Calculated properties

r²SCAN predicts that hexagonal SmRu₃B₂ [P6/mmm, #191] has an Im ε_inter at ħω = 0.5 eV of 57, an Im ε_inter at ħω = 0.75 eV of 54, an Im ε_inter at ħω = 1 eV of 55, an Im ε_inter at ħω = 1.25 eV of 42, an Im ε_inter at ħω = 1.5 eV of 20 and an Im ε_inter at ħω = 2 eV of 14.
r²SCAN gives tetragonal ScMo₂B₂ [P4/mbm, #127] an Im ε_inter at ħω = 0.5 eV of 32, an Im ε_inter at ħω = 0.75 eV of 24, an Im ε_inter at ħω = 1 eV of 21, an Im ε_inter at ħω = 1.25 eV of 17, an Im ε_inter at ħω = 1.5 eV of 20 and an Im ε_inter at ħω = 2 eV of 30.
r²SCAN predicts that orthorhombic Mg₂Ni₃Ge₂ [Pmma, #51] has an Im ε_inter at ħω = 0.5 eV of 49, an Im ε_inter at ħω = 0.75 eV of 40, an Im ε_inter at ħω = 1 eV of 30, an Im ε_inter at ħω = 1.25 eV of 29, an Im ε_inter at ħω = 1.5 eV of 32 and an Im ε_inter at ħω = 2 eV of 17.
r²SCAN gives tetragonal YNb₂Ru₂ [I4/mmm, #139] an Im ε_inter at ħω = 3 eV of 22 and an Im ε_inter at ħω = 5 eV of 15.